First-principles data

Si at the (11-21)[1-100] symmetric tilt grain boundary in hcp Ru (substituting on the most compressed Ru site, one solute atom per 0.84 nm²) was studied in r2SCAN (remark: this method missed its lab check), where its E_seg vs. substitutional solute in bulk Ru (E_seg < 0: segregation favored) equals -0.16 eV.